Calculated properties

[DFT-LDA] rhombohedral V3TaN4 in No. 166: ΔHf = -1.63 eV/atom
[DFT-LDA] ZrHf2S2Se4, 2D sheet (remark: doubtful): ionisation energy = 5.94 eV
[GGA-PBEsol] tetragonal ZrBaO2Se in No. 123, at 5 GPa (remark: without LO-TO splitting): maximum zone-center phonon frequency (no LO-TO splitting) = 368 1/cm
[GGA-PBEsol] monoclinic AlGa2InO6 in No. 8, +2% uniaxial strain along [001]: calculated smallest valence-to-conduction band gap at the same k-point = 2.002 eV
[GGA-PBE] tetragonal TaSc in No. 123 (remark: without LO-TO splitting): maximum zone-center phonon frequency (no LO-TO splitting) = 137 1/cm
[PET-OMAD-S (machine-learned potential)] trigonal W3Ti2NbN6 in No. 156: K0 = 326 GPa
[GGA-PBEsol] cubic TiSrO3 in No. 221, -1.2% uniaxial strain along [110]: strain energy Es = 1.659 meV atom⁻¹, uniaxial normal stress (compression negative) = -3.521 GPa
[GGA-PBEsol] orthorhombic ZrHf3O8 in No. 38, +2% uniaxial strain along [001]: static dielectric constant ε0 = 78.7
[GGA-PBE] Fe2Ga3Al3 in P2/m, +1.5% biaxial strain in the (001) plane, other dimensions held: average of the two in-plane principal stresses (tension taken as positive) = 3.461 GPa
[PET-OMAD-S (machine-learned potential)] As2Te3, 2D sheet, +2.4% biaxial strain in its plane: strain energy Es = 4.994 meV atom⁻¹, mean in-plane 2D stress (positive = tensile) = 0.802 N/m
[rVV10] Sn4SeS7, 2D sheet (remark: doubtful): electron affinity χ = 5.45 eV
[GGA-PBEsol] NiCO3 in R-3c: lattice constant a = 4.575 Å, lattice parameter c = 14.48 Å, crystallographic density Dx = 4.508 g/cc, mean nearest-neighbour (NN) spacing = 1.444 Å, smallest first-neighbour distance of nickel = 2.046 Å, longest Ni bond length in the first coordination shell = 2.046 Å; vs experimental value: a = 4.598, c = 14.723 Å (calcite type, 299 K, X-ray diffraction), density = 4.39 g/cm³ (298 K)